With r2SCAN + spin-orbit coupling, we obtain for InNiCo₂C (P4/mmm, #123) an orbital magnetic moment of cobalt with spins along c of 0.042 Bohr magnetons. Calculations on FeCoLa₂O₆ (Fm3̄m, #225) with r2SCAN + spin-orbit coupling yield a Fe orbital moment for magnetization along [1 1 1̄] of 0.019 Bohr magnetons and a Fe orbital moment for magnetization along [1 1̄ 0] of 0.019 Bohr magnetons. Calculations on CuRh₆Mn (P4/mmm, #123) with r2SCAN + spin-orbit coupling yield an orbital magnetic moment of manganese with spins along c of 0.028 Bohr magnetons and an orbital moment of Mn for a-axis magnetisation of 0.030 Bohr magnetons. With r2SCAN + spin-orbit coupling, we obtain for Mn₂ThSi₂ (I4/mmm, #139) an orbital magnetic moment of manganese with spins along c of 0.003 Bohr magnetons and an orbital moment of Mn for a-axis magnetisation of 0.011 Bohr magnetons. Calculations on CoTiZr (Imma, #74) with r2SCAN + spin-orbit coupling yield an orbital moment μL of Co for b-axis magnetisation of 0.023 Bohr magnetons and an orbital moment of Co for a-axis magnetisation of 0.025 Bohr magnetons. With r2SCAN + spin-orbit coupling, we obtain for IrRhFe₁₄ (P4/mmm, #123) an orbital magnetic moment of rhodium with spins along c of 0.056 Bohr magnetons, an orbital magnetic moment of iridium with spins along c of 0.060 Bohr magnetons, an orbital moment of Rh for a-axis magnetisation of 0.051 Bohr magnetons and an orbital moment of Ir for a-axis magnetisation of 0.057 Bohr magnetons. With r2SCAN + spin-orbit coupling, we obtain for ScFeF₆ (Fm3̄m, #225) a Fe orbital moment for magnetization along [1 1 1̄] of 0.010 Bohr magnetons and a Fe orbital moment for magnetization along [1 1̄ 0] of 0.010 Bohr magnetons. Calculations on CoMnGe (Pnma, #62) with r2SCAN + spin-orbit coupling yield an orbital moment μL of Mn for b-axis magnetisation of 0.019 Bohr magnetons and an orbital moment of Mn for a-axis magnetisation of 0.020 Bohr magnetons. With r2SCAN + spin-orbit coupling, we obtain for TiPdP (Pnma) an orbital moment of Ti for a-axis magnetisation of 0.005 Bohr magnetons. With r2SCAN + spin-orbit coupling, we obtain for CrPtZn2 (Fm-3m) a Cr orbital moment for magnetization along [1 1 1̄] of 0.000 Bohr magnetons and a Cr orbital moment for magnetization along [1 1̄ 0] of 0.004 Bohr magnetons. With r2SCAN + spin-orbit coupling, we obtain for IrCoGe (Pnma, #62) an orbital magnetic moment of cobalt with spins along c of 0.039 Bohr magnetons, an orbital magnetic moment of iridium with spins along c of -0.012 Bohr magnetons, an orbital moment μL of Co for b-axis magnetisation of 0.056 Bohr magnetons and an orbital moment μL of Ir for b-axis magnetisation of -0.008 Bohr magnetons. With r2SCAN + spin-orbit coupling, we obtain for MnCdCl₄ (R3̄m, #166) an orbital magnetic moment of manganese with spins along c of 0.005 Bohr magnetons and an orbital moment of Mn for a-axis magnetisation of 0.004 Bohr magnetons.